{"compound": "W on the Mo site at the (112)[1-10] symmetric tilt grain boundary in C11b MoSi2", "system": "solute coverage of one atom per 0.82 nm²", "method": "r2SCAN", "remark": "not checked against measurements", "min E_seg vs. substitutional solute in bulk MoSi2 (E_seg < 0: segregation favored) [eV]": -0.02}